First-principles data

Q: What does GGA-PBEsol give for Sr2TiGeO6 (space group Fm-3m)?
A: The formation enthalpy is -2.85 eV/atom.

Task: estimate the MACE-MPA-0 (machine-learned potential) result for CrMnPGe (space group Cm) (-2% uniaxial strain along [100]) (remark: doubtful: it relaxed to a cell whose proportions differ from the given one's by over 8%).
Answer: E$_{strained}$ − E$_{unstrained}$ 1.346 meV/atom and axial stress under uniaxial loading (tensile positive) -1.685 GPa

Q: What does GGA-PBE give for zincblende GeC?
A: The volume is 12.2 A^3/atom.

Task: estimate the GGA-PBE result for Bi$_{2}$O$_{3}$ (space group R$\bar{3}$c, #167).
Answer: calculated band gap E$_{g}$ 2.18 eV
When Bi2O3 (α) is measured, the band gap is 2.85 eV (indirect).

Q: What does r²SCAN give for ordered Ga$_{0.625}$Al$_{0.375}$Se (space group P3m1, #156) (remark: doubtful: it includes the strain energy of another functional's geometry)?
A: The formation enthalpy is -0.75 eV/atom.

Q: What does r²SCAN give for KCdSb (space group P4/nmm, #129) (biaxially strained by -2% in the (001) plane) (remark: without LO-TO splitting)?
A: The maximum zone-center phonon frequency (no LO-TO splitting) is 153 cm^-1.

Task: estimate the GGA-PBEsol result for Sc$_{6}$HgAlC$_{2}$ (space group P4/mmm, #123) (biaxially strained by -2.25% in the (001) plane).
Answer: strain perpendicular to the (001) plane 1.029 %

Task: estimate the SevenNet-l3i5 (machine-learned potential) result for KBe$_{2}$BO$_{3}$H$_{2}$ (space group R32, #155).
Answer: B$_{0}$ 58 GPa

Task: estimate the GGA-PBE result for ZrNbN$_{2}$ (space group P$\bar{6}$m2, #187).
Answer: lowest optical phonon frequency at Γ (imaginary shown as negative) 155.1 cm^-1

Task: estimate the SCAN result for HfO$_{2}$ (space group Pca2$_{1}$, #29) (uniaxial [010] strain of -0.8%).
Answer: conduction-band effective mass 1.84 m_e

Q: What does HSEsol give for RbFeCl3 (space group P63/mmc)?
A: The calculated band gap E$_{g}$ is 2.86 eV.

Task: estimate the MACE-MPA-0 (machine-learned potential) result for Na$_{5}$Sr$_{2}$As$_{3}$ (space group I4/mmm, #139).
Answer: volume 28.1 A^3/atom

Task: estimate the WC result for an ultrathin sheet of WSeTe.
Answer: ionisation energy 4.79 eV

Task: estimate the PET-MAD-S 1.6 (machine-learned potential) result for CuAl$_{7}$ (space group C2/m, #12) (pressure: 3 GPa).
Answer: volume 14.7 A^3/atom

Task: estimate the WC result for PbGe (space group F$\bar{4}$3m, #216).
Answer: calculated band gap E$_{g}$ 0.00 eV

Q: What does GGA-PBE give for In$_{2}$GaAl$_{3}$N$_{6}$ (space group P31m, #157) (uniaxial [0001] strain of +1.2%)?
A: The volume is 12.6 A^3/atom.